Computed values

With HSE06 on r2SCAN+rVV10 geometries, we obtain for t-Hf0.5Zr0.5O2:Al (P42/nmc) with 6.25% Al on the cation sublattice and 1.56% charge-compensating V_O on the O sublattice (clamped to the polar phase's (001) plane at +1% biaxial strain, in its own lowest orientation, one quasi-random Hf15Zr15Al2O63 cell) (remark: not checked against measurements; the tetragonal cell is distorted, and is tetragonal only on average) an E_HOMO − E_HOMO(polar Pca2_1 film), anion-aligned of -0.05 eV and a CBM position referenced to the CBM of the polar Pca21 film, using anion alignment of 0.48 eV.